DFT results

Compound  Space group  Functional  Result
RuBi4I2 (ruthenium bismuth iodide)  I4/m, tetragonal  r²SCAN+rVV10  holes' distance to the next band at their edge 0.64 eV; electrons' least distance to the next band, among the states near their edge 0.00 eV; holes' least distance to the next band, among the states near their edge 0.16 eV
CaGeAsBr3  P3m1, trigonal  r²SCAN+rVV10  holes' distance to the next band at their edge 0.00 eV; electrons' least distance to the next band, among the states near their edge 2.73 eV; holes' least distance to the next band, among the states near their edge 0.00 eV; mean electron mass within the layers 0.10 mₑ
rutile SnO2  P42/mnm  r²SCAN+rVV10  holes' distance to the next band at their edge 0.77 eV; electrons' least distance to the next band, among the states near their edge 4.88 eV; holes' least distance to the next band, among the states near their edge 0.64 eV; distance from the electrons' edge to the other spin's 0.00 eV; distance from the holes' edge to the other spin's 0.00 eV
Li4AgCl5 (lithium silver chloride)  I4/mmm, tetragonal  r²SCAN+rVV10  holes' distance to the next band at their edge 1.14 eV; electrons' least distance to the next band, among the states near their edge 2.37 eV; holes' least distance to the next band, among the states near their edge 1.05 eV; distance from the electrons' edge to the other spin's 0.00 eV; distance from the holes' edge to the other spin's 0.00 eV; mean mass of the heavier carrier 0.59 mₑ
W2KrS4  P-6m2, hexagonal  r²SCAN+rVV10  holes' distance to the next band at their edge 1.09 eV; electrons' least distance to the next band, among the states near their edge 0.17 eV; least vertical distance from the holes' band to the next, near its edge 0.75 eV
Ruddlesden-Popper Ba2ZrS4  -  DFT (r2SCAN)  holes' distance to the next band at their edge 0.20 eV; electrons' least distance to the next band, among the states near their edge 0.91 eV; holes' least distance to the next band, among the states near their edge 0.13 eV; mean mass of the heavier carrier 1.03 mₑ
YOBr (yttrium oxybromide)  R-3m, rhombohedral  DFT (r2SCAN)  holes' distance to the next band at their edge 0.00 eV; electrons' least distance to the next band, among the states near their edge 1.42 eV; holes' least distance to the next band, among the states near their edge 0.00 eV; mean mass of the heavier carrier in r2SCAN 2.08 mₑ; ratio of the heavier carrier's mean mass to the lighter one's in r2SCAN 1.68
Ca2MnCdSb2F2  P-4m2, tetragonal  DFT (r2SCAN)  holes' distance to the next band at their edge 0.30 eV; electrons' least distance to the next band, among the states near their edge 0.02 eV; holes' least distance to the next band, among the states near their edge 0.20 eV
YSnSbO6  P321, trigonal  a calculation of effective masses (r²SCAN on HSE06's structure, without spin-orbit coupling)  holes' distance to the next band at their edge 0.09 eV; electrons' least distance to the next band, among the states near their edge 1.66 eV
NbNS  Pmmn  DFT (r2SCAN)  holes' distance to the next band at their edge 0.37 eV; electrons' least distance to the next band, among the states near their edge 0.17 eV; holes' least distance to the next band, among the states near their edge 0.28 eV; distance from the electrons' edge to the other spin's 0.00 eV; distance from the holes' edge to the other spin's 0.00 eV; mean mass of the heavier carrier 0.46 mₑ
FrPb2Ta3O10 (francium lead tantalum oxide)  Amm2, orthorhombic  DFT (r2SCAN)  holes' distance to the next band at their edge 0.23 eV; electrons' least distance to the next band, among the states near their edge 0.00 eV; holes' least distance to the next band, among the states near their edge 0.17 eV
AgMgScBr6 (silver magnesium scandium bromide)  P312, trigonal  DFT (r2SCAN)  holes' distance to the next band at their edge 0.38 eV; electrons' least distance to the next band, among the states near their edge 0.00 eV; holes' least distance to the next band, among the states near their edge 0.00 eV; mean hole mass within the layers in r2SCAN 1.78 mₑ